Calculations on monoclinic MgCd2STe2 (space group C2, #5) with r2SCAN (remark: doubtful) yield an average electron effective mass of 0.12 m0.
Calculations on monoclinic Cs2AcLaSe4 (space group P2/m, #10) with r2SCAN (remark: doubtful) yield an average electron effective mass of 0.56 m0.
With r²SCAN+rVV10, we obtain for SrGe4O9 (space group C2) an average electron effective mass of 0.35 m0.
With PBEsol, we obtain for triclinic Mg2ZnCd3Se4Te2 (space group P1, #1) an average electron effective mass of 0.11 m0.
With PBEsol, we obtain for rhombohedral MgCd2ZnSe4 (space group R3m, #160) an average electron effective mass of 0.09 m0.
With LDA, we obtain for rhombohedral CsNbO3 (space group R3m, #160) an average electron effective mass of 1.61 m0.
Calculations on Ca2AsN3 (space group Cmc21) with r2SCAN yield an average electron effective mass of 0.92 m0.
Calculations on rhombohedral ScInSb2Se6 (space group R3m, #160) with BEEF-vdW yield an average electron effective mass of 0.63 m0.